[HSE06] 4H-SiC [P63mc], Ni on Si's site, 4H polytype, charge -1, spin 3/2, on the hexagonal site of Si, about C3v symmetry, nucleus: C with 4 Si at 1.88 to 1.89 Å, 4.75 Å from the atom with the most spin, mean of 3 alike: ¹³C isotropic hyperfine parameter a_iso = 3.39 MHz, dipolar ¹³C hyperfine coupling constant T (A∥ = a_iso + 2T) = 0.69 MHz, local spin population from Voronoi analysis = 0.016 electrons, PAW-sphere s spin population of the atom = 0.002 electrons, Np↑ − Np↓ in the atom's PAW sphere = 0.009 electrons